Computed values

formula, symmetry, case, functional, remark, result
TiSiC2, No. 156, -, DFT-LDA, -, calculated energy gap 1.00 eV
Au3Ag7, C2/m, "(110) surface, 7.8 Å film", r2SCAN meta-GGA, -, DOS within ~0.2 eV of E_F 0.286 states/eV per atom
Rh5Ga2Ge, No. 55, "neutral vacancy on the Ga sublattice, 32-atom cell, μ_i = μ_i(pure element)", DFT (PBEsol), -, formation energy 3.42 eV
Tl2ZrS3, No. 11, "Sb substituting for Zr, substitution level 1/4", HLE17, -, calculated maximum gap around the Fermi energy 1.109 eV; calculated energy gap between occupied and unoccupied states 0.000 eV
TiTaMnIr, F-43m, "(110) surface, 6.5 Å film", DFT (PBEsol), -, vacuum work function 4.60 eV
Ga2Al2NP3, No. 160, -, vdW-DF3-opt2, -, calculated energy gap between occupied and unoccupied states 0.022 eV
ordered In0.5Ga0.5F3, No. 163, "neutral In antisite on the Ga site, 48-atom cell, μ_i = μ_i(pure element)", SevenNet-0 (machine-learned potential), -, formation energy 0.51 eV
MnPt2Sn4, R-3m, "(0001) surface, 9.1 Å film", DFT-LDA, -, DOS within ~0.2 eV of E_F 0.414 states/eV per atom; degree of spin polarisation around E_F 30.06 %; highest spin magnetic moment among all atomic sites 3.775 μB
Mo4ReS5Se5, No. 1, "Cl substituting for Se (site 4 of 5), substitution level 1/10", r2SCAN+D3(BJ)-ATM, "doubtful: the cells may differ in a second way, such as a distortion that only some of them made, so their differences needn't come from the stated change", DOS within ~0.4 eV of E_F 0.296 states/eV per atom; degree of spin polarisation around E_F -0.43 %; total spin moment per cell 1.149 μB; highest spin magnetic moment among all atomic sites 0.581 μB
Ga2S3 (gallium sesquisulfide), No. 8, "(010) face, 5.5 Å thin film", WC, -, E_vac − E_CBM 4.11 eV
ZrCuGa(11-20) surface, No. 187, 10.4 Å thin film, r2SCAN meta-GGA, -, specific surface energy 2.04 J/m^2
Ti3Zn3N, Fd-3m, "Hf substituting for Ti, 1 in 12", r2SCAN meta-GGA, -, a-axis lattice constant 11.45 Å; mean dopant–neighbour distance over the 2 closest atoms 2.196 Å; relative variation of the volume per atom 1.371 %
Y6RuRh5(010) surface, No. 65, 7.2 Å thin film, r2SCAN+SOC, -, calculated energy gap 0.00 eV
FeIr3, No. 123, "Ca substituting for Fe, substitution level 1/8", DFT (PBEsol), -, substitution energy E_sub 1.14 eV
BiTeSeCl4, P-1, -, r2SCAN+D3(BJ), doubtful, direction-averaged hole mass m_h (harmonic mean) 2.373 m₀
Ta2W3S5Se5, Cm, "neutral W interstitial, 30-atom cell, from the pure elements", r2SCAN+D3(BJ), -, formation energy 1.56 eV
HfTi7C2N2, No. 25, "F substituting for N (next to 2 Hf and 4 Ti), substitution level 1/6", SevenNet-0 (machine-learned potential), -, substitution energy E_sub 1.34 eV
orthorhombic LaInO3, Pnma, "Re substituting for In, 1 in 8", DFT (PBEsol), "doubtful: differences from other cells or methods may come from unequal k-meshes, smearings or other settings", highest spin magnetic moment among all atomic sites 1.099 μB
Sn2GeS3Se3, P3m1, -, r2SCAN+D3(BJ), -, a-axis lattice constant 3.666 Å; c-axis length 18.18 Å
In5Al3P3As5, No. 6, "neutral vacancy on the As sublattice (site 4 of 5), 32-atom supercell", r2SCAN meta-GGA, -, total spin moment per cell 0.926 μB; highest spin magnetic moment among all atomic sites 0.094 μB
Cd3ZnS3Te, No. 160, -, HSE06 hybrid DFT, -, calculated maximum gap around the Fermi energy 1.732 eV; calculated energy gap between occupied and unoccupied states 1.732 eV
Pd7Cu, No. 225, "neutral vacancy on the Pd sublattice (next to 12 Pd), 32-atom simulation cell, Pd-rich chemical potentials", r2SCAN meta-GGA, -, formation energy 1.22 eV
BaSb2O4, No. 12, -, DD-PBE0, -, calculated energy gap 4.72 eV
Zr2PdNi3In2, No. 115, "Hf substituting for Zr, substitution level 1/8", HSE06 hybrid DFT, -, DOS within ~0.4 eV of E_F 0.515 states/eV per atom